Calculated properties

compound & case & functional & remark & Franck–Condon level for the -1 → 0 charge change, measured up from the VBM of monolayer WSe$_2$ [eV] & E(q = 0, geometry of q = -1) − E(q = 0, relaxed geometry) [eV] & offset ΔQ of the potential energy minima in the configuration coordinate diagram, 0/-1 [amu^½ Å] \\
\hline
W on Hf's site near the interface of amorphous HfO2 on monolayer WSe2 & 5.9 Å into the amorphous HfO2 from interface 1, at a site bonded to 7 O & HSE06+D3(BJ) & one site in one model; one charge is only metastable; the glass itself may hold the carrier; not converged with the cell's size; this method missed its lab check; includes rebonding & 1.10 & 0.99 & 10.5 \\